According to MACE-MPA-0+D3(BJ) (machine-learned potential), GaSc₃O₆ (R3) has an average volume per atom of 11.3 Å³/atom. According to PW91, MoBiCrSb₃ (Pm) (-2.4% uniaxial strain along [100]) (remark: doubtful) has an average volume per atom of 25.3 Å³/atom. According to optB88-vdW, SnSi₂O₆ (C2) (+0.75% biaxial strain in the (001) plane) has an average volume per atom of 13.8 Å³/atom. At the DFT (PBEsol) level, Bi₂AlGa (P3m1) shows an average volume per atom of 31.9 Å³/atom.